Simulation summary

- Ru (P63/mmc, No. 194), freestanding 0.27 nm (11-20) film, 2 monolayers, 300 K, transport along [0001]: RPBE on rescaled r²SCAN geometries (remark: not checked against measurements; functionals differ widely on its moments) ballistic-limit G/W 3.47 G₀/nm, Sharvin conductance per unit cross section GSh/A 0.982 ×10¹⁵ S/m², ballistic conductance per unit area relative to bulk 0.595, conductivity relative to bulk at the same constant relaxation time 0.217, ratio of majority-spin to total ballistic conductance 44 %
- a-Ga2O3, O atom (bonded to 3 Ga; 3.63 Å from the defect) at an O vacancy (charge 0; the missing O was bonded to 3 Ga; nearest metals Ga at 1.7 Å, Ga at 1.9 Å, Ga at 3.1 Å, Ga at 3.2 Å and Ga at 3.7 Å): HSE06 on r²SCAN geometries (remark: such values missed their lab check; a learned potential made the glass; includes a lasting rearrangement of the glass) ¹⁷O C_Q 6.15 MHz
- AlClI3 on Al-terminated Al3Ta(110): r²SCAN+rVV10//rev-vdW-DF2 (remark: the same calculation in rev-vdW-DF2 missed its lab check; a bond is so stretched that an adsorbate may be little more than its pieces) E_f (vs. Al(s), HCl(g), HI(g), H2(g)) -6.58 eV
- silanol-terminated SiO2(101) in the α-cristobalite structure, αOH = 4.9 OH/nm² (single silanols only), reaction O-HfBr3* + H → O-HfBr2* + HBr (ligand's removal by a hydrogen atom; following O-H* + HfBr4 → O-HfBr3* + HBr; the grafted Hf is bonded to one O and one OH of the surface), in-plane supercell area 1.63 nm²: transition-state theory on r²SCAN+rVV10 (remark: not checked against measurements; a lower path may exist; the products lie above the transition state) log10 of the number of barrier crossings per second per free site from the gas at 1 Torr, 100 °C -3.0, log10 of the number of barrier crossings per second per free site from the gas at 1 Torr, 200 °C -1.3, log10 of the number of barrier crossings per second per free site from the gas at 1 Torr, 300 °C -0.2, log10 of the number of barrier crossings per second per free site from the gas at 1 Torr, 400 °C 0.5